Calculations on gaseous Hf(MeCp)(NMe2)2 (name: bis(dimethylamido)(methylcyclopentadienyl)hafnium) with binary-encounter-Bethe (BEB) theory on Hartree-Fock orbitals with an ωB97M-V threshold (remark: not checked against measurements; Hartree-Fock's electronic state may differ from DFT's) yield a total electron-impact ionization cross section Q_ion(8 eV) of 0.872 Å², a total electron-impact ionization cross section Q_ion(10 eV) of 2.05 Å², a total electron-impact ionization cross section Q_ion(12 eV) of 3.77 Å², a total electron-impact ionization cross section Q_ion(15 eV) of 6.75 Å², a total electron-impact ionization cross section Q_ion(20 eV) of 13.6 Å² and a total electron-impact ionization cross section Q_ion(30 eV) of 23.8 Å².

Calculations on gaseous PdMe (name: methylpalladium) with binary-encounter-Bethe (BEB) theory on Hartree-Fock orbitals with an ωB97M-V threshold (remark: not checked against measurements; Hartree-Fock's electronic state may differ from DFT's) yield a total electron-impact ionization cross section Q_ion(8 eV) of 0.00849 Å², a total electron-impact ionization cross section Q_ion(10 eV) of 0.261 Å², a total electron-impact ionization cross section Q_ion(12 eV) of 0.712 Å², a total electron-impact ionization cross section Q_ion(15 eV) of 1.90 Å², a total electron-impact ionization cross section Q_ion(20 eV) of 3.98 Å² and a total electron-impact ionization cross section Q_ion(30 eV) of 6.61 Å².

Calculations on gaseous Si(NMe2)2(OMe) (name: bis(dimethylamido)(methoxo)silicon) with binary-encounter-Bethe (BEB) theory on Hartree-Fock orbitals with an ωB97M-V threshold (remark: not checked against measurements) yield a total electron-impact ionization cross section Q_ion(8 eV) of 0.233 Å², a total electron-impact ionization cross section Q_ion(10 eV) of 0.643 Å², a total electron-impact ionization cross section Q_ion(12 eV) of 1.39 Å², a total electron-impact ionization cross section Q_ion(15 eV) of 3.02 Å², a total electron-impact ionization cross section Q_ion(20 eV) of 7.48 Å² and a total electron-impact ionization cross section Q_ion(30 eV) of 14.7 Å².

With binary-encounter-Bethe (BEB) theory on Hartree-Fock orbitals with an ωB97M-V threshold, we obtain for gaseous Ru(CO)3(NCMe) (name: (acetonitrile)tricarbonylruthenium) (remark: not checked against measurements; Hartree-Fock's electronic state may differ from DFT's) a total electron-impact ionization cross section Q_ion(8 eV) of 0.166 Å², a total electron-impact ionization cross section Q_ion(10 eV) of 0.895 Å², a total electron-impact ionization cross section Q_ion(12 eV) of 1.90 Å², a total electron-impact ionization cross section Q_ion(15 eV) of 3.26 Å², a total electron-impact ionization cross section Q_ion(20 eV) of 6.41 Å² and a total electron-impact ionization cross section Q_ion(30 eV) of 12.4 Å².

Calculations on gaseous Ta(OH)4 (name: tetrahydroxotantalum) with binary-encounter-Bethe (BEB) theory on Hartree-Fock orbitals with an ωB97M-V threshold (remark: not checked against measurements; Hartree-Fock's electronic state may differ from DFT's) yield a total electron-impact ionization cross section Q_ion(8 eV) of 0.136 Å², a total electron-impact ionization cross section Q_ion(10 eV) of 0.388 Å², a total electron-impact ionization cross section Q_ion(12 eV) of 0.602 Å², a total electron-impact ionization cross section Q_ion(15 eV) of 1.24 Å², a total electron-impact ionization cross section Q_ion(20 eV) of 3.34 Å² and a total electron-impact ionization cross section Q_ion(30 eV) of 6.79 Å².

Calculations on gaseous TaO(NH2)2 (name: diamidooxotantalum) with binary-encounter-Bethe (BEB) theory on Hartree-Fock orbitals with an ωB97M-V threshold (remark: not checked against measurements; Hartree-Fock's electronic state may differ from DFT's) yield a total electron-impact ionization cross section Q_ion(8 eV) of 0.0545 Å², a total electron-impact ionization cross section Q_ion(10 eV) of 0.330 Å², a total electron-impact ionization cross section Q_ion(12 eV) of 0.667 Å², a total electron-impact ionization cross section Q_ion(15 eV) of 1.87 Å², a total electron-impact ionization cross section Q_ion(20 eV) of 4.12 Å² and a total electron-impact ionization cross section Q_ion(30 eV) of 7.33 Å².

With binary-encounter-Bethe (BEB) theory on Hartree-Fock orbitals with an ωB97M-V threshold, we obtain for gaseous GaMe(hfac) (name: (hexafluoroacetylacetonato)(methyl)gallium) (remark: not checked against measurements) a total electron-impact ionization cross section Q_ion(8 eV) of 0.0908 Å², a total electron-impact ionization cross section Q_ion(10 eV) of 0.306 Å², a total electron-impact ionization cross section Q_ion(12 eV) of 0.526 Å², a total electron-impact ionization cross section Q_ion(15 eV) of 1.16 Å², a total electron-impact ionization cross section Q_ion(20 eV) of 3.53 Å² and a total electron-impact ionization cross section Q_ion(30 eV) of 9.54 Å².

With binary-encounter-Bethe (BEB) theory on Hartree-Fock orbitals with an ωB97M-V threshold, we obtain for gaseous AlH(NH2) (name: amidohydridoaluminium) (remark: not checked against measurements) a total electron-impact ionization cross section Q_ion(8 eV) of 0.0892 Å², a total electron-impact ionization cross section Q_ion(10 eV) of 0.538 Å², a total electron-impact ionization cross section Q_ion(12 eV) of 1.03 Å², a total electron-impact ionization cross section Q_ion(15 eV) of 2.01 Å², a total electron-impact ionization cross section Q_ion(20 eV) of 3.50 Å² and a total electron-impact ionization cross section Q_ion(30 eV) of 5.31 Å².

Calculations on gaseous SnHMe2 (name: hydridodimethyltin) with binary-encounter-Bethe (BEB) theory on Hartree-Fock orbitals with an ωB97M-V threshold (remark: not checked against measurements) yield a total electron-impact ionization cross section Q_ion(8 eV) of 0.102 Å², a total electron-impact ionization cross section Q_ion(10 eV) of 0.525 Å², a total electron-impact ionization cross section Q_ion(12 eV) of 1.16 Å², a total electron-impact ionization cross section Q_ion(15 eV) of 2.34 Å², a total electron-impact ionization cross section Q_ion(20 eV) of 4.98 Å² and a total electron-impact ionization cross section Q_ion(30 eV) of 8.32 Å².

With binary-encounter-Bethe (BEB) theory on Hartree-Fock orbitals with an ωB97M-V threshold, we obtain for gaseous WS (name: tungsten monosulfide) (remark: not checked against measurements; its ionization threshold is unsure; Hartree-Fock's electronic state may differ from DFT's; a ground state's spin is unsure) a total electron-impact ionization cross section Q_ion(8 eV) of 0.0798 Å², a total electron-impact ionization cross section Q_ion(10 eV) of 0.538 Å², a total electron-impact ionization cross section Q_ion(12 eV) of 1.24 Å², a total electron-impact ionization cross section Q_ion(15 eV) of 2.97 Å², a total electron-impact ionization cross section Q_ion(20 eV) of 5.22 Å² and a total electron-impact ionization cross section Q_ion(30 eV) of 7.62 Å².

With binary-encounter-Bethe (BEB) theory on Hartree-Fock orbitals with an ωB97M-V threshold, we obtain for gaseous Zn(iBu) (name: isobutylzinc) (remark: not checked against measurements) a total electron-impact ionization cross section Q_ion(8 eV) of 0.245 Å², a total electron-impact ionization cross section Q_ion(10 eV) of 0.728 Å², a total electron-impact ionization cross section Q_ion(12 eV) of 1.31 Å², a total electron-impact ionization cross section Q_ion(15 eV) of 2.69 Å², a total electron-impact ionization cross section Q_ion(20 eV) of 5.65 Å² and a total electron-impact ionization cross section Q_ion(30 eV) of 9.91 Å².

Calculations on gaseous Zr(MeCp)Me(OMe) (name: methoxo(methyl)(methylcyclopentadienyl)zirconium) with binary-encounter-Bethe (BEB) theory on Hartree-Fock orbitals with an ωB97M-V threshold (remark: not checked against measurements; Hartree-Fock's electronic state may differ from DFT's) yield a total electron-impact ionization cross section Q_ion(8 eV) of 0.519 Å², a total electron-impact ionization cross section Q_ion(10 eV) of 1.28 Å², a total electron-impact ionization cross section Q_ion(12 eV) of 2.62 Å², a total electron-impact ionization cross section Q_ion(15 eV) of 5.03 Å², a total electron-impact ionization cross section Q_ion(20 eV) of 10.3 Å² and a total electron-impact ionization cross section Q_ion(30 eV) of 17.9 Å².

With binary-encounter-Bethe (BEB) theory on Hartree-Fock orbitals with an ωB97M-V threshold, we obtain for gaseous Ir(chd) (name: (1,3-cyclohexadiene)iridium) (remark: not checked against measurements; Hartree-Fock's electronic state may differ from DFT's) a total electron-impact ionization cross section Q_ion(8 eV) of 0.550 Å², a total electron-impact ionization cross section Q_ion(10 eV) of 1.15 Å², a total electron-impact ionization cross section Q_ion(12 eV) of 2.39 Å², a total electron-impact ionization cross section Q_ion(15 eV) of 4.70 Å², a total electron-impact ionization cross section Q_ion(20 eV) of 8.89 Å² and a total electron-impact ionization cross section Q_ion(30 eV) of 14.9 Å².